## InAlN2 (No. 8), Si_N center (next to 3 Al and 1 In), +1% biaxial strain in the (10-10) plane (indexed on the ordered cell), 1 in 16
PBEsol+D3 results
remark: doubtful: it includes the strain energy of another functional's geometry
substitutional energy: 4.8 eV

## MoVS4 (No. 187), Sb_Mo center, 1 out of 4
SevenNet-0 (machine-learned potential) results
remark: doubtful: it includes the strain energy of another functional's geometry
substitutional energy: 3.5 eV